[r²SCAN + Boltzmann transport with a constant mean free path] LaNiSi₂ [Cmcm], relaxed using the r2SCAN functional, c the shortest axis and b the longest (remark: this method missed its lab check; so anisotropic that a polycrystal's value can lie far from the mean): single-band carrier concentration at 295 K from the absolute value of the mean RH = 3.14 ×10²² cm⁻³, Hall-effect mobility at 295 K per nm of carrier mean free path = 1.30 cm2/V·s
[LAK + Boltzmann transport with a constant mean free path] TiP-type HfAs, cell and coordinates from the r²SCAN meta-GGA (remark: the same calculation in r2SCAN missed its lab check): single-band carrier concentration at 295 K from the absolute value of the mean RH = 0.545 ×10²² cm⁻³, Hall-effect mobility at 295 K per nm of carrier mean free path = 4.15 cm2/V·s
[r²SCAN + Boltzmann transport with a constant mean free path] HfOsSi [Ima2], relaxed using the r2SCAN functional, c the shortest axis and b the longest (remark: this method missed its lab check; so anisotropic that a polycrystal's value can lie far from the mean): single-band carrier concentration at 295 K from the absolute value of the mean RH = 1.17 ×10²² cm⁻³, Hall-effect mobility at 295 K per nm of carrier mean free path = 1.59 cm2/V·s
[PBEsol + Boltzmann transport with a constant mean free path] Hf₃Si₂ [P4/mbm], cell and coordinates from the r²SCAN meta-GGA (remark: the same calculation in r2SCAN missed its lab check): single-band carrier concentration at 295 K from the absolute value of the mean RH = 3.88 ×10²² cm⁻³, Hall-effect mobility at 295 K per nm of carrier mean free path = 1.17 cm2/V·s
[LAK + Boltzmann transport with a constant mean free path] Zr₅SiSb₃ [P6₃/mcm], cell and coordinates from the r²SCAN meta-GGA (remark: the same calculation in r2SCAN missed its lab check): single-band carrier concentration at 295 K from the absolute value of the mean RH = 0.402 ×10²² cm⁻³, Hall-effect mobility at 295 K per nm of carrier mean free path = 5.53 cm2/V·s
[HSE06 + Boltzmann transport with a constant mean free path] Ta₂AlC MAX phase [P6₃/mmc], cell and coordinates from the r²SCAN meta-GGA (remark: the same calculation in r2SCAN missed its lab check; so anisotropic that a polycrystal's value can lie far from the mean): single-band carrier concentration at 295 K from the absolute value of the mean RH = 1.88 ×10²² cm⁻³, Hall-effect mobility at 295 K per nm of carrier mean free path = 2.40 cm2/V·s
[HSE06 + Boltzmann transport with a constant mean free path] La₂InGe₂ [P4/mbm], cell and coordinates from the r²SCAN meta-GGA (remark: the same calculation in r2SCAN missed its lab check; the mean Hall coefficient's sign depends on the scattering that is assumed; so anisotropic that a polycrystal's value can lie far from the mean): single-band carrier concentration at 295 K from the absolute value of the mean RH = 5.22 ×10²² cm⁻³, Hall-effect mobility at 295 K per nm of carrier mean free path = 0.510 cm2/V·s
[LAK + Boltzmann transport with a constant mean free path] TlSr2CaCu2O7 [P4/mmm], r2SCAN structure (remark: the same calculation in r2SCAN missed its lab check; so anisotropic that a polycrystal's value can lie far from the mean; numerically unsure, as it hardly conducts in one direction): single-band carrier concentration at 295 K from the absolute value of the mean RH = 0.604 ×10²² cm⁻³